We ran r²SCAN on a Zn atom (bonded to 4 O; 3.35 Å from the defect) at interstitial H (charge -1; as a hydroxyl; nearest metals Zn at 2.2 Å, Zn at 2.4 Å, Zn at 2.4 Å, Zn at 2.4 Å and Zn at 2.8 Å) in amorphous Ga-Zn oxide (Ga:Zn = 1:5) (remark: such values missed their lab check; a learned potential made the glass; it may ionize in a larger cell; metals trap two of the electrons, and in HSE06 such forms are almost never as stable as charge +1; includes a lasting rearrangement of the glass) and found that its ⁶⁷Zn C_Q is 13.7 MHz and its ηQ is 0.53.
When a Zn atom (bonded to 4 O; 3.85 Å from the defect) at an O vacancy with one H 3.9 Å away (charge -1; as H on metal; the missing O was bonded to 4 Zn; the metals nearest to the vacant site are Zn at 1.6 Å, Zn at 1.8 Å, Zn at 1.9 Å, Zn at 2.1 Å and Zn at 2.9 Å) in amorphous gallium-zinc oxide (1:2 Ga:Zn) is calculated with LAK on r²SCAN geometries (remark: such values missed their lab check; a learned potential made the glass; it may ionize in a larger cell; metals trap two of the electrons, and in HSE06 such forms are almost never as stable as charge +1), the ⁶⁷Zn C_Q is 31.4 MHz.
We ran r²SCAN on a Zn atom (bonded to 4 O; 3.99 Å from the defect) at interstitial H (charge -1; as H on metal; nearest metals Ga at 1.6 Å, Ga at 2.5 Å, Ga at 2.9 Å, Ga at 3.0 Å and Ga at 3.2 Å) in amorphous gallium-zinc oxide (2:1 Ga:Zn) (remark: such values missed their lab check; a learned potential made the glass; usually not the lowest form at this charge) and found that its ⁶⁷Zn C_Q is 26.4 MHz and its ηQ is 0.05.
When a Zn atom (bonded to 4 O at 1.98 to 2.02 Å) (the lower in coupling of 2 such) in amorphous indium-zinc oxide (1:5 In:Zn) (quenched, defect-free, sample ID 5) is calculated with r²SCAN with semicore states (remark: such values missed their lab check; a learned potential made the glass), the ⁶⁷Zn C_Q is -13.9 MHz.
When a Zn atom (bonded to 3 O; 3.60 Å from the defect) at an O vacancy with one H 3.0 Å away (charge -1; as H on metal; the missing O was bonded to 2 In and 1 Zn; the metals nearest to the vacant site are In at 1.4 Å, In at 2.4 Å, Zn at 2.6 Å, Ga at 3.1 Å and In at 3.7 Å) in low-density amorphous structure of InGaZnO4 at 4.75 grams per cubic centimetre is calculated with HSE06 on r²SCAN geometries (remark: such values missed their lab check; a learned potential made the glass; metals trap two of the electrons, and in HSE06 such forms are almost never as stable as charge +1), the ⁶⁷Zn C_Q is 48.0 MHz.
When a Zn atom (bonded to 4 O at 1.86 to 2.03 Å) in amorphous indium-zinc oxide (1:2 In:Zn) (quenched, defect-free, sample ID 6) is calculated with LAK on r²SCAN geometries (remark: such values missed their lab check; a learned potential made the glass), the ⁶⁷Zn C_Q is 29.8 MHz.
We ran HSE06 on r²SCAN geometries on a Zn atom (bonded to 4 O; 3.31 Å from the defect) at interstitial H (charge +1; as a hydroxyl; nearest metals Zn at 2.5 Å, Ga at 2.5 Å, Zn at 2.5 Å, In at 2.7 Å and In at 2.7 Å) in amorphous In-Ga-Zn oxide (In:Ga:Zn = 2:1:2) (remark: such values missed their lab check; a learned potential made the glass; includes a lasting rearrangement of the glass) and found that its ⁶⁷Zn C_Q is 22.7 MHz.
When a Zn atom (bonded to 4 O; 3.10 Å from the defect) at an O vacancy holding one H (charge +1; as H on metal; the missing O was bonded to 1 In, 1 Ga and 1 Zn; nearest metals Zn at 1.9 Å, In at 2.2 Å, In at 3.0 Å, Zn at 3.1 Å and Zn at 3.1 Å) in amorphous multicomponent oxide with In, Ga and Zn cations in a mole ratio of 2:1:3 is calculated with LAK on r²SCAN geometries (remark: such values missed their lab check; a learned potential made the glass; includes a lasting rearrangement of the glass; the sign means little, as η is near 1), the ⁶⁷Zn C_Q is -18.1 MHz.
We ran HSE06 on r²SCAN geometries on a Zn atom (bonded to 4 O; 3.73 Å from the defect) at an O vacancy (charge 0; the missing O was bonded to 2 In and 1 Ga; nearest metals In at 1.3 Å, In at 1.8 Å, Ga at 2.9 Å, Zn at 3.3 Å and Zn at 3.5 Å) in amorphous multicomponent oxide with In, Ga and Zn cations in a mole ratio of 1:3:2 (remark: such values missed their lab check; a learned potential made the glass) and found that its ⁶⁷Zn C_Q is 28.6 MHz.
When a Zn atom (bonded to 4 O; 3.51 Å from the defect) at an O vacancy holding two H (charge 0; as two H on metals; the missing O was bonded to 2 Ga and 1 Zn; nearest metals Ga at 1.8 Å, Ga at 1.9 Å, Zn at 2.4 Å, Zn at 2.6 Å and Ga at 3.4 Å) in amorphous gallium-zinc oxide (1:1 Ga:Zn) is calculated with LAK on r²SCAN geometries (remark: such values missed their lab check; a learned potential made the glass; includes a lasting rearrangement of the glass), the ⁶⁷Zn C_Q is -16.7 MHz.
We ran r²SCAN with semicore states on a Zn atom (bonded to 4 O at 1.90 to 2.02 Å) (the lower in coupling of 2 such) in amorphous indium-zinc oxide (2:1 In:Zn) (quenched, defect-free, sample ID 8) (remark: such values missed their lab check; a learned potential made the glass; the sign means little, as η is near 1) and found that its ⁶⁷Zn C_Q is -20.2 MHz.
When a Zn atom (bonded to 4 O; 3.62 Å from the defect) at interstitial H (charge -1; as a hydroxyl; nearest metals In at 2.5 Å, In at 2.7 Å, In at 2.8 Å, In at 2.8 Å and In at 3.1 Å) in amorphous indium-zinc oxide (1:1 In:Zn) is calculated with LAK on r²SCAN geometries (remark: such values missed their lab check; a learned potential made the glass; it may ionize in a larger cell; metals trap two of the electrons, and in HSE06 such forms are almost never as stable as charge +1), the ⁶⁷Zn C_Q is 22.5 MHz.
We ran LAK on r²SCAN geometries on a Zn atom (bonded to 4 O; 3.60 Å from the defect) at an O vacancy holding two H (charge +2; as one H on metal and a hydroxyl; the missing O was bonded to 1 In, 1 Ga and 2 Zn; nearest metals Ga at 1.9 Å, Zn at 2.0 Å, In at 2.6 Å, Ga at 3.3 Å and Zn at 3.5 Å) in amorphous In-Ga-Zn oxide (In:Ga:Zn = 1:1:4) (remark: such values missed their lab check; a learned potential made the glass; the structure isn't a minimum in HSE06) and found that its ⁶⁷Zn C_Q is -28.7 MHz.
We ran r²SCAN on a Zn atom (bonded to 4 O; 2.30 Å from the defect) at interstitial H (charge +1; as a hydroxyl; nearest metals Zn at 2.2 Å, Zn at 2.3 Å, Zn at 2.5 Å, Zn at 2.7 Å and Zn at 2.7 Å) in amorphous indium-zinc oxide (1:3 In:Zn) (remark: such values missed their lab check; a learned potential made the glass; the sign means little, as η is near 1) and found that its ⁶⁷Zn C_Q is -16.9 MHz and its ηQ is 0.90.